Q: What does MACE-MPA-0 (machine-learned potential) give for trigonal Mo6N8TiV [P-3m1, no. 164] (remark: doubtful: the cell and its end members may not have kept one structure)?
A: The energy of mixing from TiMo3N4 and VMo3N4 in the P63/mmc structure is 8.952 meV/atom.